First-principles data

PBEsol gives Co substituted on the Si site at the CoSi2 (fluorite) Σ9 (221)[1-10] symmetric tilt boundary (GB solute coverage = 0.79 atoms nm⁻²) (remark: not checked against measurements; a lower, rearranged form isn't counted) a segregation energy from the same sort of site in bulk CoSi2 (negative if bound) (most stable site) of -1.15 eV.